[r2SCAN] rhombohedral GdGaF6 in #148: field gradient Vzz (Gd) = -1.87 ×10²¹ V/m², field gradient's asymmetry (Gd) = 0.00, quadrupole coupling size (Gd) = 57.5 MHz, highest NQR line (Gd) = 28.7 MHz, field gradient Vzz (Ga) = -0.32 ×10²¹ V/m², field gradient's asymmetry (Ga) = 0.00